DFT results

clean m-HfO2(-111), Si atom (in C3H9OSi; bonded to O and 3 C) of reacted SiMe3(OH) (split into C3H9OSi (on Hf) and H (on O)), coverage = 0.76/nm2 by r2SCAN+rVV10 (remark: other products may be lower) → d_Si-O 1.63 Å, minimum Si–C bond length 1.86 Å, Si-C bond length (max) 1.88 Å, vertical position with respect to the top non-H surface atom prior to adsorption 2.0 Å